Simulation summary

rev-vdW-DF2 gives H2 adsorbed on Ru(0001) precovered with 1.3 chd per nm² (1.59 nm² cell, chd: 1,3-cyclohexadiene) (remark: the search may have missed a lower arrangement of the layer) a d(H_ads–Ru_surf), shortest of 1.72 Å and a H-H bond length of the adsorbed species of 0.94 Å.
rev-vdW-DF2 predicts that atomic H adsorbed on Al-terminated RuAl(100) precovered with 9.3 Al per nm² (lateral cell area: 1.07 nm²) has a d(H_ads–Ru_surf), shortest of 1.68 Å.